First-principles data

* ZnCs6S4 (P6_3mc): r2SCAN+rVV10 energy separation ΔE to the next valence band 0.04 eV
* (NH3OH)2TiF6·2H2O (P2_1/c): r2SCAN+U+rVV10 energy separation ΔE to the next valence band 0.00 eV